DFT results

PBEsol on HSE06 geometries gives a defect pair of titanium on the silicon site and carbon on the silicon site in beta-silicon nitride (charge +1, spin 1/2, about C1 symmetry, nucleus: Si with 4 N at 1.72 to 1.73 Å, 1.72 Å from the atom with the most spin, the higher in isotropic coupling's size of 2 such) (remark: the isotropic part lacks core polarization) an isotropic ²⁹Si hyperfine parameter A_iso of 25.3 MHz and a ²⁹Si anisotropic HFCC A_aniso (A∥ = A_iso + 2A_aniso) of 0.67 MHz.
r2SCAN+rVV10 predicts that the band of the bend of OH bonded to Ga (the lower in wavenumber of 2 such; one mode per cell) at the reacting site before the step O-H* + Si(OEt)4 → O-Si(OEt)3* + EtOH on a-InGaZnO₄ terminated by OH at an areal density of 6.9 nm⁻² (A_cell = 1.2 nm²) (remark: not checked against measurements; one small patch, and a learned potential made the glass) has an IR intensity per cell with the field normal to the surface of 27 km/mol.